1. Nb on Mo's site beside P on S's site in free-standing monolayer 2H-MoS2: HSE06 (remark: a lower bound, as the guest's own compounds aren't counted; not checked against measurements) formation energy when neutral (Mo-rich, with Nb from bcc Nb and P from black P) 0.33 eV, formation energy when neutral (S-rich, with Nb from bcc Nb and P from black P) -1.13 eV
2. bare Pt(111) substrate, ordered monolayer of the phosphonic acid C7H9O3P (R-PO(OH)2 → RPO3H* + ½ H2, R = benzyl), areal density 5 nm⁻², 2-molecule supercell: rev-vdW-DF2 average number of molecule–surface bonds 2 per molecule, mean O_ads–Pt_surf bond length 2.16 angstrom
3. gas-phase ligand exchange MoO2(acac)2 + SiH(CH3)3 → MoH(O)2(acac) + Si(CH3)3(OC(CH3)(CHC(CH3)(O))), acac: acetylacetonate: transition-state theory with Eckart tunneling on ωB97M-V//ωB97X-D3(BJ) (remark: not checked against measurements; part of the path wasn't followed, so the barrier may be higher) common logarithm of the high-pressure limiting rate coefficient in cm³ molecule⁻¹ s⁻¹ at 100 °C -34.2, common logarithm of the high-pressure limiting rate coefficient in cm³ molecule⁻¹ s⁻¹ at 200 °C -30.3, common logarithm of the high-pressure limiting rate coefficient in cm³ molecule⁻¹ s⁻¹ at 300 °C -27.7, common logarithm of the high-pressure limiting rate coefficient in cm³ molecule⁻¹ s⁻¹ at 400 °C -25.9
4. ruthenium (0001) bearing a complete H adlayer in the fcc positions, C atom (bonded to 2 F, and to 2 Ru of the surface) of intact adsorbed CF2, adsorbate coverage of 0.99 per nm²: r2SCAN ΔSCF on r2SCAN+rVV10 geometries (remark: not checked against measurements; at best metastable, as a reacted form is lower; a bond of the surface opens) XPS chemical shift of C 1s vs. C bonded to 2 F in CF2(g) (adsorbate-free surface work function added) -6.13 eV, carbon 1s chemical shift (initial-state part, relative to carbon bonded to 2 F in CF2 vapour, after adding the work function of the surface without adsorbates) -0.37 eV, final-state (FS) term of the C 1s CLS (ref. C bound to 2 F in CF2 gas, adsorbate-free surface WF added) -5.76 eV
5. H2PO4⁻-induced splitting of Si(OSiH3)(OH)F-OSiH3 (SiO2 model cluster) at its Si–O bond under aqueous conditions, 3 extra explicit H2O, [etchant] = 1 M, associative pathway: r2SCAN-D4/SMD//B3LYP-D4 (remark: this method missed its lab check) activation free energy at 25 °C (largest rise from the reactants or any earlier minimum) 35.7 kJ mol⁻¹, per-bond log10 TST rate (rate in s⁻¹) for 1 M etchant at T = 25 °C 6.5
6. gas-phase protolysis MoH(NH2)Cp2 + NH3 → Mo(NH2)2Cp2 + H2: PBE0-D3(BJ)//ωB97X-D3(BJ) (remark: the same calculation in ωB97M-V missed its lab check on activation energies) 298 K activation enthalpy for the singlet channel measured from the separated-reactant asymptote 175.2 kJ mol⁻¹
7. ordered Hf0.5Zr0.5O2 [P21, #4], Cd incorporated on the Hf sublattice, atomically ordered alloy, each species in equilibrium with its pure elemental phase: HSE06 (remark: a hybrid suits this metal reservoir poorly; not checked against measurements) E_form (EF at midgap) 7.85 eV, q minimizing the formation energy E_f(q) at EF = Eg/2 above the VBM -2 e, E_form at the VBM (q = 0) 11.21 eV, E_form at the VBM (q = -2) 13.58 eV
8. amorphous ternary oxide containing indium and zinc in a mole ratio of 1 to 3, metal with a share of the trapped electrons at an O vacancy holding one H (charge -1; with two electrons trapped on metals): HSE06 ΔSCF on r2SCAN geometries (remark: not checked against measurements; a learned potential made the glass; most sites may ionize in a larger cell; some sites aren't minima in HSE06; some sites include a lasting rearrangement of the glass; most sites are probably less stable than at charge +1) 1σ spread of the In 3d core-level binding-energy shift over 21 sites where that atom is In 0.23 eV, 1σ spread of the Zn 2p core-level binding-energy shift over 25 sites where that atom is Zn 0.24 eV